Calculated properties

compound & symmetry & system & functional & remark & result \\
\hline
As vacancy near the interface of pseudomorphic Al$_{0.25}$Ga$_{0.75}$As on GaAs(001) & - & 5.0 Å into the Al0.25Ga0.75As from interface 1, at a site bonded to 1 Al + 3 Ga & HSE06 & one site in one model; the defect moves or rebonds away from this site; includes a wider rearrangement of the stack; not converged with the cell's size; this method missed its lab check & effective correlation energy U (charge -2) -0.22 eV \\
In$_2$O$_3$ (amorphous) & - & O atom (neighbours In at 2.11 Å (which has 6 O), In at 2.11 Å (6 O), In at 2.27 Å (6 O), In at 2.64 Å (6 O)), defect-free, quenched sample 5, 1 eV broadening, energy scale calibrated to ZnO's measured peak & r2SCAN with a full core hole & such values missed their lab check; a learned potential made the glass & onset of the O K-edge absorption (where the cross-section reaches 0.25 Mb) 531.20 eV; centroid of the O K-edge absorption (over 528 to 548 eV) 538.13 eV; peak energy of the O K-edge absorption (1st of 4 peaks) 532.8 eV; peak energy of the O K-edge absorption (2nd of 4 peaks) 535.7 eV; peak energy of the O K-edge absorption (3rd of 4 peaks) 539.7 eV; peak energy of the O K-edge absorption (4th of 4 peaks) 543.5 eV \\
monoclinic hafnium(IV) oxide & - & barium incorporated on the hafnium sublattice next to tantalum incorporated on the hafnium sublattice, charge 0, spin 1/2, about C1 symmetry, nucleus: Hf with 7 O at 2.00 to 2.77 Å, 2.77 Å from the atom with the most spin & DD-PBE0 on HSE06 geometries & this charge is never the stable one & net spin on the atom (in its Voronoi cell) -0.010 electrons \\
antiferrodistortive strontium titanium trioxide & - & oxygen vacancy next to interstitial hydrogen, charge +1, on the O site with 2 Ti at 1.96 Å and 4 Sr at 2.67 to 2.85 Å, atom: O with 2 Ti at 1.85 to 2.02 Å and 4 Sr at 2.71 to 2.85 Å, 3.9 Å from the defect & PBEsol ΔSCF on r2SCAN geometries & such values missed their lab check; the H fills the vacancy & core-level O 1s binding-energy shift (relative to the same site in the perfect crystal) 0.31 eV; core-level O 1s binding-energy shift (relative to the mean over O's sites in the perfect crystal) 0.30 eV \\
isolated Sb adatom at the A-type step (square microfacet) of Zn(0001) & - & - & RPBE & the same calculation in r2SCAN+rVV10 missed its lab check on barriers & hopping barrier on the upper terrace 0.133 eV; hopping barrier along the step's foot 0.493 eV; barrier for descending the step by a hop, from its upper edge 0.084 eV; Ehrlich-Schwoebel barrier by a hop (descent saddle less terrace saddle) -0.049 eV; barrier for descending the step by exchange, from its upper edge 0.084 eV; Ehrlich-Schwoebel barrier by exchange (descent saddle less terrace saddle) -0.049 eV \\
gas-phase dissociation Pt(MeCp)Me → Pt(MeCp) + CH3 & - & - & CCSD(T)//ωB97X-D3(BJ) & not checked against measurements; a ground state's spin is unsure & bond dissociation energy at 0 K 2.93 eV \\
B-diniobium pentoxide & - & interstitial gold & DD-RSH-CAM & a lower state may be missing; spin-orbit coupling matters here, and is left out; less sure for a partly filled d or f shell; an unsure finite-size correction; this method missed its lab check & transition level above valence band (+5/+3) 1.73 eV; transition level below conduction band (+5/+3) 3.09 eV \\
monoclinic zirconium(IV) oxide & - & titanium incorporated on the zirconium sublattice, net spin 1 μB at charge -1 and 2 μB at charge -2 & HSE06 + one-dimensional multiphonon theory & such values missed their lab check badly, and real capture can be far faster & direct multiphonon capture cross-section at 300 K (electron capture at charge -1) 5.7e-18 cm²; direct multiphonon capture cross-section at 150 K (electron capture at charge -1) 5.5e-19 cm²; direct multiphonon capture cross-section at 450 K (electron capture at charge -1) 2.3e-17 cm²; direct multiphonon capture coefficient at 300 K (electron capture at charge -1) 3.8e-11 cm³/s; activation energy of the capture cross-section near 300 K (electron capture at charge -1) 0.09 eV \\
clean wz-ZnO(10$\bar{1}$0) surface & - & surface Zn atom (bonded to 3 O, and to S of the adsorbate; level with the adsorbate-free surface's top heavy atom) beside intact adsorbed EtSH, coverage 0.75 per nm² & HSE06 ΔSCF on r2SCAN+rVV10 geometries & its lab check passed, but had no case like this; at best metastable, as a reacted form is lower & core-level Zn 2p3/2 binding-energy shift (relative to the substrate's own line) 0.33 eV \\
Ba substituting for Pb at the head-to-tail 90° (101) domain wall in tetragonal PbTiO$_3$ & - & charge 0, defect at (0, 0, 0) of the non-polar parent's cell, one defect per 89 Å² of wall & PBEsol on r2SCAN+rVV10 geometries & not checked against measurements & binding energy to the wall (positive if they attract) 0.067 eV; size of its energy difference between the two domains 0.001 eV \\
osmium & P6$_3$/mmc & in tension along [2-1-10], other stresses relaxed & r2SCAN & - & strain energy (at 1% tensile strain) 2.9 meV/atom; strain energy (at 2.5% tensile strain) 17.1 meV/atom; strain energy (at 5% tensile strain) 62.2 meV/atom; strain energy (at 7.5% tensile strain) 127.3 meV/atom; strain energy (at 10% tensile strain) 205.2 meV/atom; strain energy (at 12.5% tensile strain) 288.4 meV/atom \\
rutile titanium(IV) oxide & P4$_2$/mnm & osmium incorporated on the titanium sublattice, net spin 0 μB at charge +4 and 1 μB at charge +3 & r2SCAN + one-dimensional multiphonon theory with HSE06 coupling & an unsure charge correction; depends on the cell's size; the host also self-traps holes; other routes probably dominate; such values missed their lab check badly, and real capture can be far faster & direct multiphonon capture cross-section at 300 K (hole capture at charge +3) 8e-20 cm² \\
otherwise bare Ge(001)-(2×1) & - & reaction CH3* + H* → CH4(g) (recombinative desorption) at facing atoms of two dimer rows (Ge-CH3 and Sn-H), 2.56 nm² cell & RPBE//r2SCAN+rVV10 & not checked against measurements & reaction energy (to the separated products) -0.46 eV; reaction energy (to the adsorbed products, before desorption) -0.30 eV; desorption energy of the gaseous product -0.17 eV \\
gallium monoarsenide & - & gallium-on-arsenic antisite next to interstitial hydrogen, charge -1, Cs symmetry, local vibrational mode: the 3rd highest of 3, a bend or wag of H across its bonds to Ga and Ga & r2SCAN & the cell may be too small; less sure, as it changed much with one k-point & share of the mode's kinetic energy (on the defect's H) 0.91; angle of the motion from a ⟨110⟩ direction (for the defect's H) 0 degrees \\
beta-carborundum & - & boron incorporated on the carbon sublattice next to boron incorporated on the carbon sublattice, 3C polytype, charge +1, spin 1/2, about Cs symmetry, nucleus: Si with 3 C at 1.88 to 1.89 Å and 1 B at 1.96 Å, 1.96 Å from the atom with the most spin, mean of 2 alike & DD-PBE0 on HSE06 geometries & probably depends on the cell's size; the isotropic part lacks core polarization & isotropic ²⁹Si hyperfine coupling a 10.5 MHz; axial ²⁹Si hyperfine coupling b (A∥ = a + 2b) -4.02 MHz \\
monolayer GaS on a polar monolayer of α-In2Se3-type Ga2Te3 & - & 2×2 on √3×√3 cells, rotated by 30°, the polar layer strained to fit, the polar layer's dipole away from GaS, which lies on its sixfold side & optB86b-vdW & not checked against measurements & valence band maximum relative to the vacuum above -5.273 eV; conduction band minimum relative to the vacuum above -5.056 eV \\
P42/nmc tetragonal HfO$_2$ containing 6.25% strontium and 6.25% molybdenum on the metal sites & - & stress-free, one quasi-random Hf28Sr2Mo2O64 cell & LDA & not checked against measurements; the tetragonal cell is distorted, and is tetragonal only on average & mean optical permittivity 5.31 \\
2H-tungsten(IV) selenide & - & oxygen incorporated on the selenium sublattice next to phosphorus incorporated on the selenium sublattice, 2H polytype, at the measured lattice, charge 0, C1 symmetry, local vibrational mode: the highest of 7 & RPBE & - & harmonic wavenumber 502 cm-1 \\
InPd$_2$ & Pnma & - & TASK & not checked against measurements & ballistic conductance per area (across the (001) plane) 0.672 ×10¹⁵ S/m²; ballistic conductance per area (across the (100) plane) 0.447 ×10¹⁵ S/m²; ballistic conductance per area (across the (010) plane) 0.609 ×10¹⁵ S/m²; ballistic conductance per area (across the (110) plane) 0.558 ×10¹⁵ S/m²; ballistic conductance per area (across the (101) plane) 0.504 ×10¹⁵ S/m²; ballistic conductance per area (across the (011) plane) 0.663 ×10¹⁵ S/m² \\
an extra F atom in amorphous Ta50N32O18 & - & in one cell, at the highest saddle of the easiest endless path, with nearby atoms O 2.14, Ta 2.20, O 2.33, O 2.34, Ta 2.35, Ta 2.41 Å away, without zero-point energy & RPBE on rescaled r2SCAN geometries & not checked against measurements; a site's energy may be too low, if the glass itself settled; a cell of the glass isn't fully settled; the settled glass's own saddles weren't calculated, which makes the barrier unsure; a most stable site has a host atom moved to another place, and a lower one may have been missed; for H in metallic glasses such barriers are mostly above the measured ones; a learned potential made the glass & activation energy of diffusion 3.60 eV \\
SiO2 on Si0.75Ge0.25(001) strained to Si & - & Ge atom (bonded to 3 Si at 2.42 to 2.59 Å and 1 Ge at 2.43 Å; 3.6 Å from the defect's centre; 6.5 Å into the Si0.75Ge0.25 from the other interface) at a Si vacancy (charge -1; spin moment 1 μB; 8.9 Å into the Si0.75Ge0.25 from the interface) in a stack & HSE06 & one small model of the interface; the alloy is an ordered stand-in & intrinsic-atomic-orbital (IAO) charge of Ge (ground state) -0.12 e \\
decomposition of adsorbed Mo(PF$_3$)$_3$ to adsorbed Mo(PF$_3$)$_2$ and PF$_3$ over the Mo/N-terminated (001) surface of β-Mo$_2$N & - & - & optB88-vdW//rev-vdW-DF2 & this method puts whole depositions too far uphill & reaction energy (each species adsorbed separately) -0.12 eV \\
gas-phase dissociative electron attachment e⁻ + Mo(NCMe)2 → Mo(NCMe)⁻ + MeCN & - & NCMe: acetonitrile & CCSD(T)//ωB97X-D3(BJ) & not checked against measurements; a ground state's spin is unsure & thermochemical threshold energy at 0 K 1.12 eV \\
Zr-N scission by HF at an oxidized Zr nitride surface (aqueous, cluster model ZrF$_3$-NH$_2$) & - & 3 further explicit waters, etchant at 1 mol/L, a path on which the metal first binds the new group & ωB97M-V/SMD//B3LYP-D4 & this method missed its lab check; includes the metal's uptake of water; the metal may hold too few waters & Gibbs energy of the reactant complex relative to the separated reactants (25 °C) -143.0 kJ/mol; Gibbs energy of the first transition state relative to the separated reactants (Zr-F forms and H transfer, 25 °C) -102.3 kJ/mol; Gibbs energy of the intermediate relative to the separated reactants (with the bond whole and a new group other than water on the metal, 25 °C) -180.4 kJ/mol; Gibbs energy of the second transition state relative to the separated reactants (Zr-N breaks, 25 °C) -140.9 kJ/mol; Gibbs energy of the product complex relative to the separated reactants (25 °C) -188.6 kJ/mol \\